aluminium nitride (AlN), H interstitial defect adjacent to a Ga atom occupying an Al lattice site, 0 charge state, S = 1/2, symmetry close to Cs by DD-PBE0 on HSE06 geometries (remark: this charge is never the stable one) => sum of Al atomic spin populations 0.07 electrons, sum of Ga atomic spin populations 0.00 electrons, sum of H atomic spin populations 0.54 electrons, sum of N atomic spin populations 0.39 electrons